DFT results

germanium dangling bond back-bonded to three germanium atoms near the interface of GeO2 with Ge(001), 0.9 Å into the Ge from interface 1, total charge 0, reaction: Ge-F + H2O → Ge-OH + HF / r2SCAN (remark: one path at one site in one model; HSE06 and r2SCAN have different tops; only H's modes are counted, with one too many at the saddle; not checked against measurements) / zero-point correction to the forward barrier (with hydrogen): -0.113 eV / zero-point correction to the forward barrier (with deuterium): -0.080 eV / zero-point correction to the reverse barrier (with hydrogen): -0.077 eV / zero-point correction to the reverse barrier (with deuterium): -0.055 eV / zero-point correction to the reaction energy (with hydrogen): -0.035 eV / zero-point correction to the reaction energy (with deuterium): -0.025 eV
threefold-coordinated Ga with a dangling bond, bonded to two As and one O, near the interface of Al2O3 on the Ga-terminated GaAs(001) surface, 0.8 Å into the GaAs from interface 1, the upper cation-terminated (001) face of GaAs against Al2O3, total charge 0, reaction: among the atoms of Ga-H + H′2, a step that breaks Al-H and H-H and forms Ga-H and H-H / r2SCAN (remark: one path at one site in one model; a more direct path may be much lower; the start was held apart, and is no minimum; a doubtful saddle; no saddle lies above both ends; only H's modes are counted; not checked against measurements) / zero-point correction to the forward barrier (with hydrogen): 0.000 eV / zero-point correction to the forward barrier (with deuterium): 0.000 eV / zero-point correction to the reverse barrier (with hydrogen): -0.014 eV / zero-point correction to the reverse barrier (with deuterium): -0.010 eV / zero-point correction to the reaction energy (with hydrogen): 0.014 eV / zero-point correction to the reaction energy (with deuterium): 0.010 eV
O-vacancy defect near the interface between HfO2 and Si(001), 6.5 Å into the amorphous HfO2 from interface 1, the upper (001) face of Si against HfO2, total charge +2, reaction: H in the O vacancy + H on a nearby anion → the vacancy + H2 / r2SCAN (remark: one path at one site in one model; the end was held apart, and is no minimum; the H2 is bound to the site; a doubtful saddle; no saddle lies above both ends; only H's modes are counted; not checked against measurements) / zero-point correction to the forward barrier (with hydrogen): -0.120 eV / zero-point correction to the forward barrier (with deuterium): -0.085 eV / zero-point correction to the reverse barrier (with hydrogen): 0.000 eV / zero-point correction to the reverse barrier (with deuterium): 0.000 eV / zero-point correction to the reaction energy (with hydrogen): -0.120 eV / zero-point correction to the reaction energy (with deuterium): -0.085 eV
an O vacancy near the interface of HfO2/SiO2 on Si0.75Ge0.25(001) strained to Si, 1.2 Å into the amorphous SiO2 from interface 1, the upper (001) face of Si0.75Ge0.25 against SiO2, total charge 0, reaction: Si-Si + HF → Si-F + H-Si / r2SCAN (remark: one path at one site in one model; may include a change elsewhere in the stack; only H's modes are counted, with one too many at the saddle; not checked against measurements) / zero-point correction to the forward barrier (with hydrogen): -0.126 eV / zero-point correction to the forward barrier (with deuterium): -0.089 eV / zero-point correction to the reverse barrier (with hydrogen): -0.056 eV / zero-point correction to the reverse barrier (with deuterium): -0.040 eV / zero-point correction to the reaction energy (with hydrogen): -0.069 eV / zero-point correction to the reaction energy (with deuterium): -0.049 eV
SiO2 on strained Si0.75Ge0.25(001), lattice-matched in-plane to Si, Si dangling bond (backed by two Si and one Ge, a model of the Pb1 centre) near the interface, 1.0 Å into the Si0.75Ge0.25 from interface 1, total charge 0, reaction: Si• + H2S → Si-SH + H / r2SCAN (remark: one path at one site in one model; an end point may not be fully relaxed; the end is hardly a minimum; only H's modes are counted; not checked against measurements) / zero-point correction to the forward barrier (with hydrogen): -0.201 eV / zero-point correction to the forward barrier (with deuterium): -0.143 eV / zero-point correction to the reverse barrier (with hydrogen): 0.003 eV / zero-point correction to the reverse barrier (with deuterium): 0.002 eV / zero-point correction to the reaction energy (with hydrogen): -0.205 eV / zero-point correction to the reaction energy (with deuterium): -0.145 eV
normal Si–N bond at the polar-face nitrided SiO2/4H-SiC interfaces, 1.6 Å into the amorphous SiO2 from interface 1, the Si face, (0001), of 4H-SiC against nitrided SiO2, total charge 0, reaction: Si-N + HF → Si-F + H-N / r2SCAN (remark: one path at one site in one model; may include a change elsewhere in the stack; only H's modes are counted; not checked against measurements) / zero-point correction to the forward barrier (with hydrogen): -0.122 eV / zero-point correction to the forward barrier (with deuterium): -0.086 eV / zero-point correction to the reverse barrier (with hydrogen): -0.151 eV / zero-point correction to the reverse barrier (with deuterium): -0.107 eV / zero-point correction to the reaction energy (with hydrogen): 0.030 eV / zero-point correction to the reaction energy (with deuterium): 0.021 eV
regular O atom near the interface of amorphous SiO2 on rutile SnO2(101), 1.9 Å into the amorphous SiO2 from interface 1, total charge +1, reaction: O-H → H on another O, sought towards the channel's middle / r2SCAN (remark: one path at one site in one model; a route with other bond changes is lower; only H's modes are counted; not checked against measurements) / zero-point correction to the forward barrier (with hydrogen): -0.126 eV / zero-point correction to the forward barrier (with deuterium): -0.089 eV / zero-point correction to the reverse barrier (with hydrogen): -0.139 eV / zero-point correction to the reverse barrier (with deuterium): -0.099 eV / zero-point correction to the reaction energy (with hydrogen): 0.014 eV / zero-point correction to the reaction energy (with deuterium): 0.010 eV
O-vacancy defect near the interface between Al2O3 and Si(001), 2.8 Å into the amorphous Al2O3 from interface 1, the upper (001) face of Si against Al2O3, total charge 0, reaction: the O vacancy + H2 → 2 H on its cations / r2SCAN (remark: one path at one site in one model; only H's modes are counted; not checked against measurements) / zero-point correction to the forward barrier (with hydrogen): -0.034 eV / zero-point correction to the forward barrier (with deuterium): -0.024 eV / zero-point correction to the reverse barrier (with hydrogen): -0.069 eV / zero-point correction to the reverse barrier (with deuterium): -0.049 eV / zero-point correction to the reaction energy (with hydrogen): 0.034 eV / zero-point correction to the reaction energy (with deuterium): 0.024 eV
an O vacancy near the interface of amorphous La2O3 on amorphous SiO2, 0.3 Å into the amorphous SiO2 from interface 1, total charge +2, reaction: H in the O vacancy + H on a nearby anion → the vacancy + H2 / r2SCAN (remark: one path at one site in one model; the end was held apart, and is no minimum; a doubtful saddle; no saddle lies above both ends; the reactants have a lower arrangement; only H's modes are counted; not checked against measurements) / zero-point correction to the forward barrier (with hydrogen): -0.118 eV / zero-point correction to the forward barrier (with deuterium): -0.083 eV / zero-point correction to the reverse barrier (with hydrogen): 0.000 eV / zero-point correction to the reverse barrier (with deuterium): 0.000 eV / zero-point correction to the reaction energy (with hydrogen): -0.118 eV / zero-point correction to the reaction energy (with deuterium): -0.083 eV
dangling bond of N3≡Ga• type near the SiO2 interface with both polar faces of Al0.25Ga0.75N, 0.6 Å into the Al0.25Ga0.75N from interface 1, the metal face, (0001), of Al0.25Ga0.75N against SiO2, total charge 0, reaction: Ga-H + H′2 → Ga-H′ + HH′ / r2SCAN (remark: one path at one site in one model; more than one step, with one saddle converged; only H's modes are counted, with one too many at the saddle; not checked against measurements) / zero-point correction to the forward barrier (with hydrogen): -0.016 eV / zero-point correction to the forward barrier (with deuterium): -0.011 eV / zero-point correction to the reverse barrier (with hydrogen): -0.016 eV / zero-point correction to the reverse barrier (with deuterium): -0.012 eV / zero-point correction to the reaction energy (with hydrogen): 0.001 eV / zero-point correction to the reaction energy (with deuterium): 0.001 eV
near-interface Si dangling bond (back bonds: 2 Si, 1 O) in HfSiO4 on Si(001), 0.7 Å into the Si from interface 1, the upper (001) face of Si against HfSiO4, total charge 0, reaction: Si-H → bare Si + H in a nearby bond / r2SCAN (remark: one path at one site in one model; only H's modes are counted; the same calculation in HSE06 missed its lab check) / zero-point correction to the forward barrier (with hydrogen): -0.063 eV / zero-point correction to the forward barrier (with deuterium): -0.045 eV / zero-point correction to the reverse barrier (with hydrogen): -0.055 eV / zero-point correction to the reverse barrier (with deuterium): -0.039 eV / zero-point correction to the reaction energy (with hydrogen): -0.008 eV / zero-point correction to the reaction energy (with deuterium): -0.006 eV